First-principles data

Calculations on sulfur at the phosphorus position (S(P)) in palladium phosphide Pd3P (Pnma, no. 62) (1 in 8) with r²SCAN yield a substitution energy of 1.3 eV.
With PBEsol, we obtain for the CuPt-ordered InGaAs2(11-20) surface (4.2 Å film) (remark: doubtful: it includes the strain energy of another functional's geometry) a surface energy γ of 0.5 J/m2.
Calculations on the Al2NP(11-20) surface (P3m1, no. 156) (3.5 Å film) with rSCAN (remark: doubtful: it includes the strain energy of another functional's geometry) yield a surface energy γ of 0.4 J/m2.
Calculations on the (11-20) surface of TiTaC2 (R-3m) (7.7 Å film) with PBEsol yield a mean nearest-neighbour (NN) spacing of 2.097 Å, a height difference between the highest and lowest nuclei in the film of 6.291 Å and a minimum atomic pair distance r_min of 2.019 Å.
With PBE+D4, we obtain for a neutral tellurium vacancy defect (Vac(Te)) in ZnHgSTe (P3m1, no. 156) (36-atom cell, from the pure elements) (remark: doubtful: it includes the strain energy of another functional's geometry) a defect formation energy of 2.0 eV.
With SevenNet-0+D3(BJ) (machine-learned potential), we obtain for a two-dimensional structure of indium gallium selenide InGaSe2 (R3m, no. 160) (2 layers) a cleavage energy Ecl of 0.3 J/m2.
With EAM (force field), we obtain for the (110) surface of FeAl (Pm-3m) (8.1 Å film) a surface energy γ of 1.2 J/m2.
Calculations on the Li2FCl(11-20) surface (P3m1, no. 156) (7.1 Å film) with PBE yield an IP of 7.3 eV.
Calculations on bismuth at the tantalum position (Bi(Ta)) in tantalum niobium carbide Ta2Nb3C5 (R-3m, no. 166) (1 in 8) with PBE yield a substitution energy of 7.4 eV.
With PBE+D3(BJ), we obtain for CuGaSTe (Pm, no. 6) an average layer-to-layer distance of 8.267 Å.
With PBEsol, we obtain for a (110)-oriented surface of Li-Zn compound LiZn (Pm-3m, no. 221) (17.2 Å film) a DOS within ~0.2 eV of EF of 0.344 states/eV per atom.
Calculations on a (110)-oriented surface of Hf-Cu compound HfCu (Pm-3m, no. 221) (11.3 Å film) with PBE yield an electron work function of 4.0 eV.
With optB88-vdW, we obtain for a (010)-oriented surface of W-Mo compound WMo (Cmmm, no. 65) (18.0 Å film) a DOS within ~0.2 eV of EF of 0.682 states/eV per atom.
With PBE, we obtain for the CsTlP2S6(100) surface (Imm2, no. 44) (14.2 Å film) an EA of 3.8 eV.
Calculations on the K5Cl3Br2(11-20) surface (R-3m, no. 166) (6.8 Å film) with AM05 yield an EA of 0.7 eV.
With LDA, we obtain for a two-dimensional structure of MnBi2Se2Te2 (R3m, no. 160) (2 layers) (remark: doubtful) an IP of 4.3 eV.
Calculations on the β-digallium triselenide(010) surface (Cc, no. 9) (5.8 Å film) with MACE-MPA-0 (machine-learned potential) yield a surface energy γ of 0.3 J/m2.
With optB88-vdW, we obtain for W2Cr5 (C2/m) a DOS within ~0.2 eV of EF of 0.731 states/eV per atom.
Calculations on PtFeCo5Ni (Immm) with revPBE yield a total magnetic moment per atom of 1.5 μ_B/atom.
Calculations on the lanthanum iron aluminum oxide La2FeAlO6 (R-3, no. 148) with r²SCAN (remark: not the ground state; doubtful) yield a harmonic average of the effective mass of holes over crystal directions of 2.280 m_0.
Calculations on a (0001)-oriented surface of Re-Ni compound Re3Ni (P63/mmc, no. 194) (8.7 Å film) with PET-OMat-S (machine-learned potential) yield a surface energy γ of 2.8 J/m2.
Calculations on the cadmium zinc selenide Cd4ZnSe5 (Cm, no. 8) with PBE (remark: doubtful: it includes the strain energy of another functional's geometry) yield a formation energy per atom of -0.6 eV/atom.
With PBE, we obtain for neutral hydrogen at an interstitial site (H(i)) in dibarium titanate (I4/mmm, no. 139) (35-atom cell, from the pure elements) a defect formation energy of 2.4 eV.
With PBEsol, we obtain for the disilicon dinitride oxide(010) surface (Cmc21, no. 36) (5.5 Å film) a mean nearest-neighbour (NN) spacing of 1.636 Å, a height difference between the highest and lowest nuclei in the film of 4.239 Å and a minimum atomic pair distance r_min of 1.613 Å.